Task: estimate the GGA-PBEsol result for Co2 Ga1 Ir1(110) (space group #216) (4.1 Å thick film).
Answer: net magnetic moment 0.96 μB/atom

Q: What does GGA-PBEsol give for ordered TiSi0.5Ge0.5 (space group #47)?
A: The density of states within about 0.4 eV of the Fermi level is 0.633 states/eV per atom.

Q: What does mBEEF give for a neutral Zn-on-Te antisite in Zn4Se3Te (space group I-42m) (32-atom cell)?
A: The net spin moment of the cell is 1.999 μB and the largest spin moment on one atom is 0.212 μB.

Q: What does HSE give for MgAg2SnSe4 (space group I-42m) (remark: doubtful)?
A: The calculated widest gap near the Fermi level is 1.112 eV.